DFT results

ZrSn₂SiO₆ [R3]
functional: SCAN+rVV10
remark: doubtful: it includes the strain energy of another functional's geometry
formation energy: -2.49 eV per atom